r²SCAN+rVV10 run on TaSe3(001) (P2_1/m) on top of CdZnTe2(112) (P-4m2) [zincblende (110)] finished: minimum distance across the interface d_min = 2.55 angstrom, interface dipole Δ = 0.87 eV
r²SCAN+rVV10 run on Hf2S(0001) (P6_3/mmc) on top of As2Se3(010) (P2_1/c) finished: minimum distance across the interface d_min = 2.57 angstrom, interface dipole Δ = -0.64 eV